According to PET-MAD (a learned potential), the Cu Σ3(111) grain boundary has a boundary energy of 0.0263 J/m² and an excess volume of 0.00511 Å.

According to r2SCAN (relaxing), the Mo Σ9(221) grain boundary has a boundary energy of 2.27 J/m², an excess volume of 0.228 Å and a specific resistance of 0.8819 fΩ m².